Ba6SiGeO10 (space group I-42m) (+0.5% biaxial strain in the (110) plane) was studied in PBEsol, where its elastic strain energy equals 0.295 meV per atom and its mean biaxial stress (tension positive) equals 0.720 GPa.

Within r2SCAN, Li2TaNbO6 (space group R-3) (remark: doubtful: it includes the strain energy of another functional's geometry) is found to have a formation energy of -2.8 eV per atom.

Within optB88-vdW, Ga2SeS (space group P3m1) is found to have an orientationally averaged effective hole mass (harmonic average) of 0.285 m_e.

Within PBEsol, Sn4Ge2Se3Te3 (space group P3m1) (+2.25% shear strain between [0001] and [11-20]) is found to have an elastic strain energy of 1.525 meV per atom and a shear stress of 0.841 GPa.

Hg4ZnS5 (space group R3m) was studied in PET-MAD-S 1.6 (machine-learned potential), where its elastic stiffness c44 equals 14.57 GPa, its polycrystalline Poisson's ratio ν (Hill average) equals 0.376, its vL (polycrystal) equals 3.355 km s⁻¹, its transverse elastic wave velocity in the polycrystal equals 1.496 km s⁻¹ and its ΘD (elastic) equals 172.5 K.

Within r2SCAN, Pb2ZrRuO6 (space group Fm-3m) is found to have a magnetic moment per atom of 0.2 μB/atom.

W2MoVS8 (space group Pmm2) was studied in vdW-DF-C09, where its N(E) within ~0.4 eV of EF equals 0.239 states/eV per atom.

FeNbS2Te2 (space group P-6m2) was studied in rev-vdW-DF2, where its magnetic moment per atom equals 0.2 μB/atom.

TiMoN2 (space group Pmm2) was studied in PBEsol, where its formation energy equals -1.3 eV per atom.

NbRuCo (space group Imma) (+2% biaxial strain in the (100) plane) was studied in PET-OMat-S (machine-learned potential), where its atomic volume equals 14 Å^3/atom.

monoclinic rubidium molybdate (+1.5% uniaxial strain along [100]) was studied in PBEsol, where its d_max from Rb to its first coordination shell equals 3.262 Å and its mean lateral strain ε_lat equals -0.453 %.

K5Ag3 (space group P3m1) was studied in PBE, where its length of lattice vector a equals 4.728 Å, its volumetric mass density equals 2.059 g/cm³ and its average nearest-neighbour interatomic distance equals 3.408 Å.

Within PBEsol, Mn2Fe3Co3 (space group Pmm2) (+2.4% uniaxial strain along [100]) (remark: doubtful) is found to have a N(E) within ~0.2 eV of EF of 1.252 states/eV per atom, a spin polarization near the Fermi level of 16.73 %, a largest local magnetic moment (spin contribution) of 1.721 Bohr magnetons, an elastic strain energy of 6.501 meV per atom and a stress along the uniaxial loading direction (positive for tension) of 8.632 GPa.

Within PBEsol, Eu2CdZn (space group P4/mmm) (remark: doubtful) is found to have a N(E) within ~0.2 eV of EF of 1.433 states/eV per atom, an average vF of 2.049 10⁵ m/s and a spin polarization near the Fermi level of 65.08 %.

pyrargyrite silver thioantimonite (space group R3c) was studied in PBE, where its calculated minimum vertical band gap equals 1.019 eV.

Te2MoO9 (space group Cmmm) was studied in r2SCAN, where its me* equals 0.36 m_e.